* amorphous Ta2O5 with 4.7 OH per nm², surface O atom (bonded to Ta, and to Zr of the adsorbate; 0.4 Å below the adsorbate-free surface's top heavy atom) beside the adsorbed product of the step O-H* + ZrCp(NMe2)3 → O-Zr(C5H5)(NMe2)2* + HNMe2, coverage 0.79 per nm²: r²SCAN on r²SCAN+rVV10 geometries (remark: one small patch, and a learned potential made the glass; the surface is metastable, as it has a lower form; the product may have lower forms) ground-state q_Bader(O) -1.18 e, final-state partial charge on O from Bader analysis, including the charge of the core hole -0.72 e
* amorphous gallium zinc oxide with an atomic Ga:Zn ratio of 5:1, O atom (neighbours Ga at 1.84 Å (which has 4 O), Ga at 1.85 Å (4 O), Ga at 1.92 Å (5 O); 2.44 Å from the defect) at interstitial H (charge 0; as unbonded H; nearest metals Zn at 2.4 Å, Ga at 2.6 Å, Ga at 2.7 Å, Ga at 2.7 Å and Ga at 2.8 Å): HSE06 on r²SCAN geometries (remark: a learned potential made the glass; this form is never the stable one in HSE06) isotropic hyperfine interaction constant of the ¹⁷O nucleus -27.8 MHz, ¹⁷O hyperfine principal value (smallest in magnitude) -22.1 MHz, principal ¹⁷O hyperfine coupling constant of intermediate magnitude -22.2 MHz, ¹⁷O HFC tensor principal value of greatest magnitude -39.2 MHz
* bare AlN(10-10), surface Al atom (bonded to 3 N, and to O of the adsorbate; level with the adsorbate-free surface's top heavy atom; one of 2 alike) beside reacted hexafluoroacetylacetone (enol) (split into C5H2F5O2 (on Al and N) and F (on Al)), coverage 1.08 per nm²: r²SCAN on r²SCAN+rVV10 geometries (remark: other products may be lower) ground-state q_Bader(Al) 2.42 e, final-state partial charge on Al from Bader analysis, including the charge of the core hole 2.72 e
* HfZrO4 [Pc, #7], hafnium-site gallium adjacent to oxygen-site fluorine (GaHf–FO), polar orthorhombic phase, Hf and Zr in alternate (001) planes, charge -1, spin 1/2, on the O site with 2 Hf and 1 Zr at a mean 2.11 Å, about C1 symmetry, nucleus: O with 1 Ga at 1.97 Å, 1 Hf at 2.09 Å and 1 Zr at 2.10 Å, 1.97 Å from the atom with the most spin: hybrid DFT (HSE06) (remark: this charge is never the stable one) smallest-magnitude principal value of the ¹⁷O hyperfine tensor -102 MHz, ¹⁷O principal hyperfine coupling constant (middle by magnitude) -102 MHz, oxygen-17 hyperfine interaction tensor eigenvalue farthest from zero -137 MHz, core contribution to the ¹⁷O Fermi contact term 8.21 MHz
* dissociation of adsorbed (CH3)2NNH2 into adsorbed CH3N(CH2)NH2 and H on the Rh(111) surface precovered with 1.9 MeCp ligands per nm², 1.57 nm² cell: r²SCAN+rVV10//rev-vdW-DF2 (remark: the same calculation in rev-vdW-DF2 missed its lab check on clean surfaces' barriers; any barrier to entering the layer is left out; the slab's lower magnetic state isn't used) transition-state energy relative to the gas-phase reactant -0.77 eV
* hydroxylated (0001) surface of wurtzite ZnO with 5.6 bridging OH groups per nm², surface O atom (bonded to 3 Zn, and to In of the adsorbate; 0.1 Å below the adsorbate-free surface's top heavy atom) beside the adsorbed product of the step O-H* + In(acac)3 → O-In(acac)2* + Hacac, coverage 0.92 per nm²: r²SCAN ΔSCF on r²SCAN+rVV10 geometries (remark: its lab check passed, but had no case like this; the slab has an unscreened polarization field; the slab's own field lowers the top's lines by roughly 0.2 eV against the substrate's; the product may have lower forms) O 1s binding energy (referenced to the vacuum level of the adsorbate-free surface, calibrated to one measured line) 532.58 eV, O 1s CLS relative to the substrate component -0.69 eV, initial-state O 1s chemical shift referenced to the substrate signal -0.64 eV
* O vacancy near the interface of a SiO2 layer on the polar faces of GaN, 6.1 Å into the amorphous SiO2 from interface 1, the Ga face, (0001), of GaN against SiO2, total charge +1, reaction: Si-H-Si → Si-Si + H on a nearby anion: r²SCAN + transition-state theory with a kT/h prefactor (remark: one path at one site in one model; more than one step, with one saddle converged; not checked against measurements) decadic logarithm of the forward rate constant in 1/s, corrected for zero-point energy, at 125 °C -11.5, decadic logarithm of the forward rate constant in 1/s, corrected for zero-point energy, at 400 °C -1.3
* beta-Si3N4, silicon-site osmium (OsSi), charge +2, spin 1, about Cs symmetry, nucleus: N with 2 Si at 1.80 Å and 1 Os at 1.89 Å, 1.89 Å from the atom with the most spin: r²SCAN on HSE06 geometries (remark: the ground state is unsure; in a test radical the isotropic part was over 25% off the all-electron value) a_iso(¹⁴N) 6.51 MHz, ¹⁴N dipolar HFCC A_dip (A∥ = A_iso + 2A_dip) 5.41 MHz
* polar orthorhombic (Pca21) HfO2 with Sc on 6.25% of the cation sites and compensating vacancies on 1.56% of the O sites, (001) film at +1% biaxial strain, one quasi-random Hf30Sc2O63 cell, uniform polarization reversal through the tetragonal structure: HSE06 on r²SCAN+rVV10 geometries (remark: not checked against measurements; the tetragonal structure is distorted) barrier height for polarization switching 62.1 meV per formula unit
* HfSSe (S-Hf-Se from the bottom) on HfS2 bilayer sliding from AbC AcB to AbC BaC stacking, sites lettered from the bottom, anions in capitals, strained to a common lattice: optB86b-vdW (remark: not checked against measurements; sensitive to the choice of valence shells) layer–layer binding energy per unit area, AbC BaC stacked 20.67 meV Å⁻², sliding energy barrier from AbC BaC stacking 12.43 meV per unit cell, sliding barrier per unit area out of AbC BaC stacking 1.083 meV Å⁻², sliding energy barrier from AbC AcB stacking 11.16 meV per unit cell, peak sliding shear stress from the AbC BaC stacking configuration 254 MPa
* 4H-SiC, carbon-site phosphorus adjacent to silicon-site magnesium (PC–MgSi), 4H polytype, charge -1, C3v symmetry: RPBE at r²SCAN's lattice average Mg–C bond length over 3 bonds to the defect Mg 2.039 Å
* hexagonal BN, nitrogen vacancy adjacent to boron-site aluminum (VN–AlB), at the measured lattice, charge 0, spin 1/2, about C2 symmetry, nucleus: B with 2 N at 1.43 Å, with the most spin, mean of 2 alike: hybrid DFT (HSE06) (remark: in a test radical the isotropic part was over 25% off the all-electron value) smallest-magnitude principal value of the ¹¹B hyperfine tensor 229 MHz, ¹¹B principal hyperfine component A2 (intermediate in magnitude) 231 MHz, largest-magnitude principal value of the ¹¹B hyperfine tensor 293 MHz, part of the ¹¹B hyperfine constant a_iso due to core-electron spin polarization -20.2 MHz
* tin-doped HfO2 in the polar Pca2_1 phase, Sn on 6.25% of cation sites, (001) film at -2% biaxial strain, one quasi-random Hf30Sn2O64 cell, lowest unconstrained path found for polarization reversal in 32 formula units: DFT-PBEsol (remark: not checked against measurements; the path passes a structure below both polar states) barrier height for polarization switching 31.2 meV per formula unit
* surface-bound Al(CH3CH(CH2)CH3)2Cl on NiAl(100) with aluminum termination: RPBE//rev-vdW-DF2 (remark: the same calculation in rev-vdW-DF2 missed its lab check) surface binding energy of the adsorbate, Eb (negative if bound) -0.72 eV, ΔE_form (ref. Al(s), CH4(g), HCl(g), H2(g)) 4.53 eV
* Si(001) with an overlayer of Si2N2O, Si atom (bonded to 2 O at 1.59 to 1.60 Å and 2 N at 1.65 to 1.83 Å; 2.8 Å from the defect's centre; 3.9 Å into the amorphous Si2N2O from the interface) at an O vacancy (charge +2; 2.8 Å into the amorphous Si2N2O from the interface) in a stack: r²SCAN ΔSCF on HSE06 geometries (remark: atoms' shifts narrowly missed their lab check; one small model of the interface; the frozen core made Si's shifts 12% too large in test molecules; includes this model's interface dipole) Si 2p BE shift (zero at the mean line inside defect-free Si) 4.33 eV
* InGaZnO4 [P2/m], N on O's site next to W on In's site, Ga and Zn ordered in rows, charge +1, spin 1/2, on the In site with 6 O at a mean 2.19 Å and the O site with 1 Ga and 3 In at a mean 2.15 Å, about Cs symmetry, nucleus: N with 1 W at 1.80 Å, 1 Ga at 2.04 Å and 2 In at 2.37 Å, part of the defect, 1.8 Å from the atom with the most spin: hybrid DFT (HSE06) (remark: sensitive to the k-mesh) a_iso(¹⁴N) -3.43 MHz, ¹⁴N dipolar HFCC A_dip (A∥ = A_iso + 2A_dip) 1.43 MHz, ¹⁴N quadrupole coupling constant e²qQ/h -1.98 MHz, asymmetry of the EFG tensor 0.22, spin-up minus spin-down electron count in the atom's Voronoi cell -0.036 electrons, integrated s spin density inside the atomic PAW sphere -0.002 electrons
* Ni2Si [Pnma, #62], phosphorus interstitial migration, at rest P takes a site of Si and pushes that atom out, in the slowest direction, along [100]: r²SCAN + harmonic transition-state theory (remark: not checked against measurements; the lowest interstitial has a host atom off its site, which may take a high barrier to reach; in the undisturbed crystal it would dissolve less, bind to vacancies more strongly and perhaps move faster; the small cell strains the saddle, raising its energy; most of the impurity would be trapped at vacancies, so a measured diffusivity would be lower; reaching this path from the most stable site may cost more) log10 of the diffusion coefficient in m²/s at 100 °C -20.1, log10 of the diffusion coefficient in m²/s at 400 °C -14.1, log10 of the diffusion coefficient in m²/s at 800 °C -11.4, activation energy for diffusion from the Arrhenius slope at 400 °C 0.99 eV, log10 D0 (D0 in m²/s, T = 400 °C) -6.7
* cleavage of SiHCl3* into SiHCl2* + Cl* on a tetragonal WSi2(112) slab terminated by Si and pre-covered by 9.6 CO per nm², 1.24 nm² cell: harmonic transition-state theory on optB88-vdW//rev-vdW-DF2 (remark: the same calculation in rev-vdW-DF2 missed its lab check on clean surfaces' barriers; the surface itself rearranges; the layer rearranges into a lower form than its reference; the layer has a lower arrangement that the search missed; counts from the reactant's rearranged layer; the top may be too high, as its layer is in a higher form than the reactant's; the search may have missed a lower arrangement of the layer; may include a further rebuilding of the surface; the layer is metastable) log10 of the rate constant of the forward reaction in s⁻¹ at 200 °C 0.6, log10 of the rate constant of the forward reaction in s⁻¹ at 300 °C 2.6, log10 of the rate constant of the forward reaction in s⁻¹ at 400 °C 4.0
* corundum (Al2O3), ruthenium interstitial (Ru_{i}), charge +3, spin 1/2, about C1 symmetry, nucleus: Ru with 6 O at 1.93 to 2.07 Å and 1 Al at 2.26 Å, part of the defect and with the most spin: hybrid DFT (HSE06) (remark: transition-metal guests' couplings missed their lab check; the orbital term is left out, and may be large) principal ¹⁰¹Ru hyperfine coupling constant of smallest magnitude 21.9 MHz, A(¹⁰¹Ru) principal component of intermediate magnitude 70.0 MHz, largest-magnitude principal value of the ¹⁰¹Ru hyperfine tensor 144 MHz, core-polarisation contribution to the isotropic ¹⁰¹Ru hyperfine constant 21.1 MHz
* a shorted capacitor of tetragonal (P4mm) KNbO3 (001) between Fe(001) electrodes, 17 cation planes thick, ending in KO, bcc Fe strained to fit the film, abrupt single-domain model, planes counted from the interface that the polarization points away from: r²SCAN+rVV10 (remark: not checked against measurements) Bader charge averaged over the cations in cation plane 13 0.83 e, Bader charge averaged over the cations in cation plane 14 2.86 e, Bader charge averaged over the cations in cation plane 15 0.83 e, Bader charge averaged over the cations in cation plane 16 2.81 e, Bader charge averaged over the cations in cation plane 17 0.78 e
* amorphous indium gallium oxide with an atomic In:Ga ratio of 2:1, In atom (bonded to 5 O at 2.03 to 2.19 Å), defect-free, quenched sample 4: DFT (r2SCAN) (remark: such values missed their lab check, which had only other elements; a learned potential made the glass; the sign means little, as η is near 1) nuclear quadrupole interaction constant C_Q(¹¹⁵In) -324 MHz, asymmetry ηQ of the quadrupole coupling tensor 0.99
* clean (100) facet of the cubic polymorph of TaN (distorted structure), Zr atom (bonded to 4 Cl, and to N and 2 Ta of the surface) of intact adsorbed ZrCl4, coverage 0.65 per nm²: r²SCAN ΔSCF on r²SCAN+rVV10 geometries (remark: not checked against measurements; the thin slab distorts; the surface is metastable, as it has a lower form; the slab is probably too thin, so it may be 0.4 eV off; less sure for a transition metal in a compound) XPS chemical shift of Zr 3d5/2 vs. Zr bonded to 4 Cl in ZrCl4(g) (adsorbate-free surface work function added) -6.10 eV, zirconium 3d5/2 chemical shift (initial-state part, relative to zirconium bonded to 4 Cl in ZrCl4 vapour, after adding the work function of the surface without adsorbates) -2.59 eV, final-state (FS) term of the Zr 3d5/2 CLS (ref. Zr bound to 4 Cl in ZrCl4 gas, adsorbate-free surface WF added) -3.51 eV
* a-SiO2 with one OH per six Si and one extra Ag atom, charge -1, Fermi level at mid-gap, mean over cells' lowest sites: PBEsol on r²SCAN geometries (remark: not checked against measurements; the glass is a bond-switching model) E_sol vs. bulk Ag 3.61 eV, formation energy with μ_Ag set to the energy of an isolated Ag atom 0.53 eV
* a-In–Ga–Zn–O with cation ratio In:Ga:Zn = 3:2:1, O atom (neighbours Ga at 1.90 Å (which has 5 O), In at 2.10 Å (6 O), In at 2.15 Å (6 O)), defect-free, quenched sample 3, 1 eV broadening, energy scale calibrated to ZnO's measured peak: r²SCAN with a full core hole (remark: not checked against measurements; a learned potential made the glass) X-ray absorption cross-section σ at O K-edge peak 1 of 3 0.92 Mb, O K-edge XANES peak height (absolute cross section, 2nd of 3 peaks) 0.91 Mb, maximum cross-section of the 3rd of 3 peaks in the O K-edge absorption spectrum 0.33 Mb
* gas-phase protolysis of the aluminum complex Al(CH3CH(CH3)O)(CH3)2 by HI to give Al(CH3CH(CH3)O)(CH3)I + CH4: r²SCAN-D4//ωB97X-D3(BJ) (remark: the same calculation in ωB97M-V missed its lab check on activation energies) activation enthalpy at 298 K relative to the separated reactants on the singlet surface -6.7 kJ mol⁻¹
* amorphous gallium zinc oxide with an atomic Ga:Zn ratio of 2:1, Ga atom (bonded to 4 O; 2.23 Å from the defect) at interstitial H (charge -1; as a hydroxyl; nearest metals Ga at 2.2 Å, Ga at 2.2 Å, Zn at 2.4 Å, Ga at 2.9 Å and Ga at 3.1 Å): DFT (r2SCAN) (remark: not checked against measurements; a learned potential made the glass; metals trap two of the electrons; without the cell's charged background, about 0.2 eV higher per unit of positive charge; with the core hole its sign may differ) initial-state Ga 1s core-level binding energy shift relative to the Ga average in the defect-free film 0.12 eV, ΔEB(Ga 1s, initial state) with respect to the same site in the defect-free cell 0.00 eV
* attack of HF2⁻, accompanied by NH4⁺, that cleaves the Si–Ge bond of SiH3-GeH3 (a molecular model of SiGe) in water, 3 further explicit waters, etchant at 1 mol/L, its parts already together, associative path: ωB97M-V/C-PCM//B3LYP-D4 (remark: this method missed its lab check) ΔG of the reactant complex vs. separated reactants (25 °C) 37.8 kJ mol⁻¹, G_rel of the 1st TS (Si–F formation with 2-fold H transfer, 25 °C, separated reactants as reference) 78.0 kJ mol⁻¹, G_rel of the 1st intermediate (adduct, T = 25 °C, referenced to separated reactants) 62.7 kJ mol⁻¹, Gibbs free energy change at 25 °C from the separated reactants to the second intermediate, with the bond broken and a new group bonded to the central atom 73.7 kJ mol⁻¹, ΔG‡ for H transfer via TS3 measured from the separated reactants at 25 °C 83.7 kJ mol⁻¹, relative Gibbs energy of the post-reaction complex (25 °C, separated reactants as zero) -53.3 kJ mol⁻¹
* aqueous cleavage of the Si-N bond of Si(OSi(OH)3)(OH)2-NHSiH3 (a cluster model of nitride with silica on it) by HF with HCl, 3 further explicit waters, etchant at 1 mol/L, its parts already together, associative path: ωB97M-V/SMD//B3LYP-D4 (remark: this method missed its lab check; ωB97M-V's Si-N barriers are far below those from measured etch rates) gas-phase electronic energy term in the Gibbs free energy barrier ΔG‡ at 25 °C 30.9 kJ mol⁻¹, solvation contribution to the Gibbs free energy of activation (implicit solvent, 25 °C) -3.5 kJ mol⁻¹, ΔZPVE term in ΔG‡ (25 °C) -6.4 kJ mol⁻¹, thermal enthalpy term ΔH‡_therm of the Gibbs energy of activation at 25 °C 0.2 kJ mol⁻¹, −TΔ‡S (25 °C) -0.2 kJ mol⁻¹
* the reaction CH* → C* + H* on Sc/Si-terminated ScSi(010) (axes c < a < b): rev-vdW-DF2 (remark: not checked against measurements) reaction energy for separately adsorbed reactants and products 0.51 eV
* RuAl [Pm-3m], W migration by the vacancy mechanism, starting from W on Ru's site and a vacancy of Ru, whose lowest pair has W moved to Al's site: PBEsol on r²SCAN geometries (remark: the same calculation in r2SCAN missed its lab check; an upper bound) activation energy of diffusion at a fixed vacancy concentration 2.03 eV
* a Ga dangling bond (backed by three N) near the interface of SiO2 on the polar faces of Al0.25Ga0.75N, 0.6 Å into the Al0.25Ga0.75N from interface 1, the metal face, (0001), of Al0.25Ga0.75N against SiO2, total charge 0, reaction: Ga-H + H′2 → Ga-H′ + HH′: DFT (r2SCAN) (remark: one path at one site in one model; more than one step, with one saddle converged; only H's modes are counted, with one too many at the saddle; not checked against measurements) zero-point energy contribution to the forward reaction barrier for hydrogen (¹H) -0.016 eV, ZPE correction to the forward barrier (D) -0.011 eV, zero-point contribution to the barrier of the back reaction with hydrogen -0.016 eV, ZPVE correction to the reverse reaction barrier with D -0.012 eV, zero-point energy of the products minus that of the reactants, with hydrogen 0.001 eV, ΔE_ZPE (reaction, D) 0.001 eV
* a bilayer of BiTeI (Te-Bi-I from the bottom) on BiTeI (I-Bi-Te from the bottom) with its upper layer shifted 5/6 of the cell's long diagonal from AcB BaC stacking, sites lettered from the bottom, anions in capitals, AcB CbA is at 1/3: r²SCAN+rVV10 (remark: not checked against measurements) ΔE vs. AcB CbA stacking 60.19 meV per unit cell, interlayer separation measured between the facing planes of atoms 3.752 Å